Simulation summary

## monoclinic Hf2CN in C2/m, (010) face, t_film = 4.9 Å
PET-OMat-S (machine-learned potential) results
specific surface energy: 3.2 J m-2